Computed values

formula & system & method & remark & (+1/-1) charge transition level above the VBM of In$_{0.5}$Ga$_{0.5}$As [eV] \\
\hline
V_O–N pair near the Al$_{2}$O$_{3}$/In$_{0.5}$Ga$_{0.5}$As(001) heterointerface, cation-terminated substrate & depth 0.1 Å in In$_{0.5}$Ga$_{0.5}$As from interface 1, upper cation-terminated In$_{0.5}$Ga$_{0.5}$As(001)/Al$_{2}$O$_{3}$ interface & HISS & one site in one model; includes a wider rearrangement of the stack; the same calculation in HSE06 missed its lab check & 0.51 \\